Calculated properties

According to SevenNet-0 (machine-learned potential), Ru substituting for V in C15 ZrV2 (space group Fd-3m) (1 in 16) has a substitution energy of -2.0 eV. According to DFT (PBEsol), an O atom occupying a N lattice site (ON) (next to 2 Hf, 2 Ti and 2 Zr) in tetragonal Hf2ZrTiN4 (space group I4/mmm) (site fraction 1/16) has a substitution energy of -1.5 eV. At the PW91 level, an Al atom occupying a Ge lattice site (AlGe) in cubic germanium nitride (space group I-43d) (site fraction 1/12) (remark: doubtful: it includes the strain energy of another functional's geometry) shows a substitution energy of -1.6 eV. According to MACE-MPA-0 (machine-learned potential), a Sn atom occupying an Al lattice site (SnAl) in tetragonal RuAl2 (space group P4/mmm) (site fraction 1/16) has a substitution energy of 1.0 eV.